Compound, Space group, Functional, Formation enthalpy [eV per atom], expt.
MoTlBr4, P2_1/c, DFT (r2SCAN), -0.85, -
Sn3Ge5Si2O20, P2, DFT (r2SCAN), -2.02, -
cadmium metatantalate, Pnma, DFT (r2SCAN), -2.74, -
RhFe3O6, R3, r2SCAN+U, -1.50, -
Sn3HgSbAs, P2_1/m, r2SCAN+rVV10, 0.03, -
3R-molybdenum diselenide, -, r2SCAN+rVV10, -0.75, "MoSe2 (P63/mmc): formation enthalpy -234.4 kJ/mol (298 K, fluorine combustion calorimetry)"
BeCoLiSi, F-43m, DFT (r2SCAN), -0.20, -
NiCoZr2GeSb, R3m, DFT (r2SCAN), -0.80, -